Mn<sub>3</sub>S<sub>2</sub>Se (Immm, #71) was studied in PET-OMat-S (machine-learned potential) (remark: without LO-TO splitting), where its highest zone-center phonon frequency equals 255 cm⁻¹. Within PET-OMat-S (machine-learned potential), RuNiGeSi (P2<sub>1</sub>, #4) (remark: without LO-TO splitting) is found to have a highest zone-center phonon frequency of 411 cm⁻¹. ZrTa<sub>4</sub>C<sub>5</sub> (C2/m, #12) was studied in DFT-PBEsol (remark: without LO-TO splitting), where its highest zone-center phonon frequency equals 652 cm⁻¹. Na<sub>3</sub>Li<sub>3</sub>Cl<sub>4</sub>I<sub>2</sub> (P2/m, #10) was studied in DFT-PBEsol (remark: without LO-TO splitting), where its highest zone-center phonon frequency equals 294 cm⁻¹. Within PET-MAD-S 1.6 (machine-learned potential), ZrTiSi<sub>2</sub> (Pmn2<sub>1</sub>, #31) (remark: without LO-TO splitting) is found to have a highest zone-center phonon frequency of 418 cm⁻¹. Within DFT-PBEsol, HfMoN<sub>2</sub> (P-6m2, #187) (remark: without LO-TO splitting) is found to have a highest zone-center phonon frequency of 552 cm⁻¹. Within DFT-PBE, Au<sub>3</sub>AgIn (P3m1, #156) (remark: without LO-TO splitting) is found to have a highest zone-center phonon frequency of 144 cm⁻¹. CrFeCoZn (F-43m, #216) was studied in MACE-MPA-0 (machine-learned potential) (remark: without LO-TO splitting), where its highest zone-center phonon frequency equals 235 cm⁻¹. Within DFT-PBEsol, CdSnSb<sub>2</sub> (P3m1, #156) (remark: without LO-TO splitting) is found to have a highest zone-center phonon frequency of 181 cm⁻¹. Within DFT (LDA), TaNbN<sub>2</sub> (P-6m2, #187) (remark: without LO-TO splitting) is found to have a highest zone-center phonon frequency of 630 cm⁻¹. FePtNi (P3m1, #156) was studied in EAM (force field) (remark: without LO-TO splitting), where its highest zone-center phonon frequency equals 275 cm⁻¹. Within PET-OMat-S (machine-learned potential), CaV<sub>2</sub>As<sub>2</sub> (P-3m1, #164) (remark: without LO-TO splitting) is found to have a highest zone-center phonon frequency of 311 cm⁻¹.